Simulation summary

When Sc2Ga intermetallic (I4/mmm, tetragonal) is calculated with r2SCAN meta-GGA, the mass density is 4.246 g cm⁻³, the average distance from each atom to its closest neighbor is 2.909 Å, the cell length a is 3.166 Å, the c is 12.46 Å and the avg. NN distance at the Sc site (13 neighbors) is 3.191 Å.
When Ni2MnCu (C2/c) is calculated with HISS (remark: not the ground state; doubtful), the volume is 13.3 Å³/atom.
We ran r²SCAN+D3(BJ) on InGaTe3 (Cmc21) and found that its volume is 32.2 Å³/atom.
We ran HSE06 hybrid DFT on KLi2Bi intermetallic (Pmmn, orthorhombic) and found that its calculated electronic band gap is 0.77 eV.
We ran PET-OMAD-S+D3(BJ) (machine-learned potential) on tin disulfide (SnS2) (Fd-3m, cubic) and found that its total energy relative to the octahedrally coordinated 1T polytype is 6.75 meV/atom.
We ran r2SCAN meta-GGA on stannite HgCu2GeS4 (+0.5% biaxial strain in the (110) plane) and found that its strain energy per atom is 0.418 meV/atom and its mean in-plane stress (negative in compression) is 0.670 GPa.
We ran MS1 on Er2SbO2 (I4/mmm) (on the lattice of La2SbO2) and found that its total magnetic moment per atom is 1.13 μB per atom.
When lutetium copper oxide (LuCuO2) (P63/mmc, hexagonal) (-1.5% biaxial strain in the (10-10) plane, other dimensions held) is calculated with DD-RSH-CAM, the calculated min. direct gap is 5.149 eV.
We ran HSE06 hybrid DFT on BeAg2SnS4 (I-42m) (remark: without LO-TO splitting) and found that its ω_max(Γ) is 547 cm^-1.
We ran DFT-LDA on LuLiSiCO6 (R3, rhombohedral) (remark: doubtful: the cell and its end members may not have kept one structure) and found that its energy of mixing ΔE_mix (reference states: LiLuC2O6 and LiLuSi2O6, both in space group R-3) is 147.8 meV/atom.
When copper zinc gallium selenide (Cu2ZnGa2Se5) (Cm, monoclinic) is calculated with MACE-MPA-0 (machine-learned potential) (remark: without LO-TO splitting), the ω_max(Γ) is 245 cm^-1.
When lead titanium niobium oxide (Pb2TiNbO6) (P4/mmm, tetragonal) (+2% biaxial strain in the (001) plane) is calculated with CHGNet 0.3.0 (machine-learned potential), the volume is 13.6 Å³/atom.